r2SCAN meta-GGA run on tetragonal SrAu2Sn2 (I4/mmm) finished: Au quadrupolar coupling constant C_Q (absolute value) = 159 MHz, highest Au NQR frequency = 79.5 MHz
r2SCAN meta-GGA run on rhombohedral Ba6IrPt2 (R-3) finished: Ir quadrupolar coupling constant C_Q (absolute value) = 55.8 MHz, highest Ir NQR frequency = 27.9 MHz, electric field gradient (EFG) V_zz at platinum nuclei = -5.21 ×10²¹ V/m², η_Q(Pt) = 0.00
r2SCAN+rVV10 run on tetragonal Ba2PtAuN (P4/mmm) finished: Au quadrupolar coupling constant C_Q (absolute value) = 98.9 MHz, highest Au NQR frequency = 49.4 MHz
r2SCAN meta-GGA run on monoclinic Hf2Pd6Au (C2/m) finished: Au quadrupolar coupling constant C_Q (absolute value) = 321 MHz, highest Au NQR frequency = 161 MHz
r2SCAN+rVV10 run on monoclinic BaSr2Ir (Cm) finished: Ir quadrupolar coupling constant C_Q (absolute value) = 101 MHz, highest Ir NQR frequency = 51.4 MHz
r2SCAN meta-GGA run on tetragonal Ta2Ir2InSb (I-42d) finished: Ir quadrupolar coupling constant C_Q (absolute value) = 161 MHz, highest Ir NQR frequency = 91.4 MHz
r2SCAN meta-GGA run on monoclinic Sr2BiOsO6 (C2/m) finished: Bi quadrupolar coupling constant C_Q (absolute value) = 13.5 MHz, highest Bi NQR frequency = 2.16 MHz, electric field gradient (EFG) V_zz at osmium nuclei = -2.28 ×10²¹ V/m², η_Q(Os) = 0.20, Os quadrupolar coupling constant C_Q (absolute value) = 47.5 MHz, highest Os NQR frequency = 23.9 MHz
r2SCAN+rVV10 run on tetragonal Ba2IrCuN (P4/mmm) finished: Ir quadrupolar coupling constant C_Q (absolute value) = 1185 MHz, highest Ir NQR frequency = 592 MHz
r2SCAN meta-GGA run on tetragonal Cr4Rh5Ir4 (I4/m) finished: Ir quadrupolar coupling constant C_Q (absolute value) = 34.8 MHz, highest Ir NQR frequency = 18.1 MHz
r2SCAN+U run on CuHgPtO4 (Imma) finished: Hg quadrupolar coupling constant C_Q (absolute value) = 83.3 MHz, highest Hg NQR frequency = 47.2 MHz
r2SCAN meta-GGA run on YRhIrGe2 (I-4m2) finished: Ir quadrupolar coupling constant C_Q (absolute value) = 67.7 MHz, highest Ir NQR frequency = 33.9 MHz
r2SCAN meta-GGA run on CuAu2Zn8 (C2/m) finished: Au quadrupolar coupling constant C_Q (absolute value) = 120 MHz, highest Au NQR frequency = 62.8 MHz